- In7Sn2 in P-31m: DFT-r2SCAN states at the Fermi level 0.50 per eV per atom
- La4ZnIn2 in R-3m: DFT-r2SCAN states at the Fermi level 0.73 per eV per atom
- MgRhSb in F-43m: DFT-r2SCAN states at the Fermi level 0.56 per eV per atom
- CoInZr3 in C2/m: DFT-r2SCAN states at the Fermi level 0.72 per eV per atom
- La4Ni2Au in Cc: DFT-r2SCAN states at the Fermi level 0.86 per eV per atom
- Ir2Pt4Rh3 in C2/m: DFT-r2SCAN states at the Fermi level 1.46 per eV per atom
- Ni8PSi2 in Immm: DFT-r2SCAN states at the Fermi level 0.47 per eV per atom
- Sc4SrZn5 in P4/mmm: DFT-r2SCAN states at the Fermi level 0.69 per eV per atom
- Y5Pd2Al4 in Pbam: DFT-r2SCAN states at the Fermi level 0.57 per eV per atom
- Hf2Pd3Sc in Imma: DFT-r2SCAN states at the Fermi level 0.80 per eV per atom
- BiRb3Se8U3 in R-3m: r2SCAN+rVV10 states at the Fermi level 0.23 per eV per atom
- BiIn12Mg3 in P4/mmm: DFT-r2SCAN states at the Fermi level 0.41 per eV per atom
- SnSb2Te4 in Cmcm: r2SCAN+rVV10 states at the Fermi level 0.005 per eV per atom
- AuCu6Si in P-6m2: DFT-r2SCAN states at the Fermi level 0.29 per eV per atom
- Ni3Pt4Ti2 in C2/m: DFT-r2SCAN states at the Fermi level 0.75 per eV per atom
- As4La3Ni2Rh2 in P-3m1: DFT-r2SCAN states at the Fermi level 0.46 per eV per atom
- Bi2CaIn2Sn in Pmc2_1: r2SCAN+rVV10 states at the Fermi level 0.41 per eV per atom
- Ga7Zn3 in C2/m: DFT-r2SCAN states at the Fermi level 0.33 per eV per atom
- CaRuIrGe2 in I-4m2: DFT-r2SCAN states at the Fermi level 0.48 per eV per atom
- FeIr5 in Cmmm: DFT-r2SCAN states at the Fermi level 0.77 per eV per atom
- Fe3Te3Tl in P2_1/m: DFT-r2SCAN states at the Fermi level 0.67 per eV per atom
- AlGeV6 in Pm-3: DFT-r2SCAN states at the Fermi level 1.09 per eV per atom
- La6PdAg5 in Cmmm: DFT-r2SCAN states at the Fermi level 0.81 per eV per atom
- ordered W0.2Mo0.8 in I4/m: DFT-r2SCAN states at the Fermi level 0.52 per eV per atom